Compound	Symmetry	System	Functional	Remark	Result
Ti3AlIr4Co16	P-43m, cubic	-	DFT-PBEsol	-	formation enthalpy -0.19 eV per atom
half-Heusler TiPtGe	-	Cr-for-Ge substitution (CrGe), 1 in 8	DFT-PBEsol	-	calculated energy separation between the highest filled and lowest empty states 0.104 eV
NaSr2RuO6	P21/c	-	DFT-HSE06	-	calculated energy separation between the highest filled and lowest empty states 1.058 eV; largest local magnetic moment (spin contribution) 0.559 Bohr magnetons
Au9AgIn2	P4/mmm, tetragonal	neutral native Ag interstitial (Ag_i), 24-atom cell	HSE12s	doubtful	DOS within ~0.4 eV of E_F 0.252 states/eV per atom
Y6Rh5Pd	Cmmm, orthorhombic	-	vdW-DF3-opt2	doubtful: it includes the strain energy of another functional's geometry	formation enthalpy -0.88 eV per atom
CaPd2Ag4	I4/mmm	neutral Ag vacancy, 28-atom cell	HISS	-	DOS within ~0.4 eV of E_F 0.242 states/eV per atom
CdHg4ZnS6	Cm	(010) surface, 6.1 Å film	DFT-PBEsol	-	γ_surf 0.30 J m-2
InAlBi2	I-42d	(110) surface, 4.6 Å film	DFT-HSE06	-	calculated energy band gap 1.38 eV
(10-11) Nb7Ir6 surface	R-3m, rhombohedral	13.4 Å film	DFT-r2SCAN	-	DOS within ~0.2 eV of E_F 0.979 states/eV per atom
Sc5Pd2As	Fmmm	neutral Pd vacancy, 32-atom cell, from the pure elements	DFT-HSE06	doubtful: it includes the strain energy of another functional's geometry	E_f 2.82 eV
Sc2GeSe4	R3m, rhombohedral	neutral interstitial Li atom (Li_i), 28-atom cell	rVV10	-	DOS within ~0.4 eV of E_F 0.225 states/eV per atom
Hf2TaS3Se3	R3, rhombohedral	2D sheet, 1 layer	HSE06+D3(BJ)	-	calculated energy band gap 0.00 eV
ordered Hf0.5Zr0.5Ag	-	slab model of the (110) surface, about 7 Å thick, with Ti for the outermost Zr	DFT-HSE06	-	calculated energy band gap 0.00 eV
W2Sn2S7Se	Cm, monoclinic	neutral S vacancy defect (VS) (site 5 of 5), 36-atom cell	HSE03	-	DOS within ~0.4 eV of E_F 0.204 states/eV per atom
(11-20) Sr2PdCuAs2 surface	P-6m2, hexagonal	4.2 Å film	HSEsol	-	work function φ 3.78 eV
(101) Ti5AlPb2 surface	I4/mcm, tetragonal	9.3 Å film	DFT-HSE06	-	work function φ 3.86 eV